DFT results

The reaction SiH4(g) + H* → SiH3* + H2(g) (exchange with a surface group; the molecule's Si atom gives one of its own H atoms to the leaving group, and takes the surface's) at a surface Si atom at a step's edge on stepped Si(001)-2x1:H surface, SB steps, no rebonding at the edge (4.73 nm² supercell) was studied in HSE06-D3(BJ)//r²SCAN+rVV10 (remark: not checked against measurements), where its adsorption energy before reaction (negative if bound) equals -0.27 eV, its reaction energy (from the separated reactants to the separated products) equals -0.15 eV, its reaction energy (from the separated reactants to the adsorbed products, before desorption) equals -0.20 eV and its desorption energy of the gaseous product equals 0.05 eV.
The etch step (*O)3Si(CF3) + H2O(g) → (*O)2Si(CF3)(OH) + *OH (H2O breaking the Si-O back bond) on α-cristobalite SiO2(101) with 4.9 single silanols per nm² (1.63 nm² cell) was studied in HSE06-D3(BJ)//r²SCAN+rVV10 (remark: not checked against measurements), where its adsorption energy before reaction (negative if bound) equals -0.53 eV, its reaction energy (from the separated reactants to the product) equals 0.04 eV and its reaction energy (from the separated reactants to the product, at the best site found) equals -0.08 eV.
The etch step F2(g) → F (on a further Ge) + F (on a further Si), with the surface's Ge-Si parted (the first reaction of F2 near the Si-Ge back bond of (*Ge)SiF3; once the site has reacted with 2 F2) on Si0.5Ge0.5(100)-2×1 capped with one F per dimer atom (at a site where one Ge atom starts bonded to Si at 2.36, Ge at 2.43, Ge at 2.44, Ge at 2.45 Å, 1.22 nm² cell) was studied in rev-vdW-DF2//r²SCAN+rVV10 (remark: not checked against measurements; one random arrangement of the alloy), where its adsorption energy before reaction (negative if bound) equals -0.09 eV and its reaction energy (from the separated reactants to the product) equals -7.17 eV.